BTaO₄ [I4₁/amd, no. 141] by r2SCAN (remark: doubtful) → c-axis lattice thermal conductivity at 300 K 54.11 W/(m·K)
InGaAl₂Sb₄ [P4̄m2, no. 115] by r2SCAN (remark: doubtful) → c-axis lattice thermal conductivity at 300 K 15.84 W/(m·K)
BeCdZn₂Te₄ [P4̄m2, no. 115] by PBEsol (remark: doubtful) → c-axis lattice thermal conductivity at 300 K 4.858 W/(m·K)
zinc silicate [P3̄m1, no. 164] by r2SCAN (remark: doubtful) → c-axis lattice thermal conductivity at 300 K 3.225 W/(m·K)